Within r²SCAN on HSE06 geometries, In on Hf's site next to interstitial H in monoclinic HfO2 (space group P21/c) (charge +1, spin 1/2, about C1 symmetry, nucleus: H with 1 O at 0.97 Å and 1 Hf at 2.40 Å, part of the defect, 2.88 Å from the atom with the most spin) is found to have an isotropic ¹H HFCC a_iso of -0.51 MHz, a ¹H dipolar hyperfine coupling T (A∥ = a_iso + 2T) of 2.03 MHz and a Voronoi spin population of the atom of -0.001 electrons. Within r²SCAN on HSE06 geometries, H at an interstitial site paired with H at an interstitial site in zircon (ZrSiO4) (charge -1, spin 1/2, about C1 symmetry, nucleus: H with 1 H at 0.74 Å and 2 Zr at 2.31 to 2.46 Å, part of the defect, 2.31 Å from the atom with the most spin) (remark: this charge is never the stable one) is found to have an isotropic ¹H HFCC a_iso of -1.45 MHz, a ¹H dipolar hyperfine coupling T (A∥ = a_iso + 2T) of 8.82 MHz and a Voronoi spin population of the atom of 0.065 electrons. Within DD-PBE0 on HSE06 geometries, a La-for-Zr substitution paired with H at an interstitial site in ordered Hf0.5Zr0.5O2 (space group Pc) (polar orthorhombic phase, Hf and Zr in alternate (001) planes, charge +1, spin 1/2, about C1 symmetry, nucleus: H with 1 O at 0.97 Å, 1 Hf at 2.40 Å, 1 Zr at 2.48 Å and 1 La at 2.92 Å, part of the defect, 5.01 Å from the atom with the most spin) (remark: a lower, rearranged state exists) is found to have an isotropic ¹H HFCC a_iso of 0.01 MHz, a ¹H dipolar hyperfine coupling T (A∥ = a_iso + 2T) of 0.51 MHz and a Voronoi spin population of the atom of 0.000 electrons. A Na-for-Mg substitution paired with H at an interstitial site in B1 magnesium oxide (charge -1, spin 1/2, about C3v symmetry, nucleus: H with 1 Na at 1.84 Å, 3 Mg at 1.86 Å and 4 O at 1.95 to 2.00 Å, part of the defect and with the most spin) was studied in DD-PBE0 on HSE06 geometries (remark: this charge is never the stable one), where its isotropic ¹H HFCC a_iso equals 1285 MHz, its ¹H dipolar hyperfine coupling T (A∥ = a_iso + 2T) equals -0.19 MHz and its Voronoi spin population of the atom equals 0.550 electrons. Zn on Al's site next to interstitial H in wurtzite AlN (space group P63mc) (charge -1, spin 1/2, about Cs symmetry, nucleus: H with 3 Al at 1.96 to 2.05 Å and 3 N at 2.07 to 2.14 Å, part of the defect and with the most spin) was studied in DD-PBE0 on HSE06 geometries (remark: this charge is never the stable one), where its isotropic ¹H HFCC a_iso equals 1127 MHz, its ¹H dipolar hyperfine coupling T (A∥ = a_iso + 2T) equals 1.23 MHz and its Voronoi spin population of the atom equals 0.538 electrons. Within DD-PBE0 on HSE06 geometries, an Al monovacancy paired with H at an interstitial site in theta-alumina (charge +1, spin 3/2, on the Al site with 4 O at a mean 1.77 Å, about Cs symmetry, nucleus: H with 1 O at 0.96 Å, part of the defect, 6.31 Å from the atom with the most spin) is found to have an isotropic ¹H HFCC a_iso of 0.00 MHz, a ¹H dipolar hyperfine coupling T (A∥ = a_iso + 2T) of 0.89 MHz and a Voronoi spin population of the atom of 0.000 electrons. Within DD-PBE0 on HSE06 geometries, Te on P's site next to interstitial H in zinc-blende GaP (space group F-43m) (charge +1, spin 1/2, about Cs symmetry, nucleus: H with 1 P at 1.50 Å, part of the defect, 4.13 Å from the atom with the most spin) (remark: this charge is never the stable one) is found to have an isotropic ¹H HFCC a_iso of 375 MHz, a ¹H dipolar hyperfine coupling T (A∥ = a_iso + 2T) of 1.01 MHz and a Voronoi spin population of the atom of 0.193 electrons.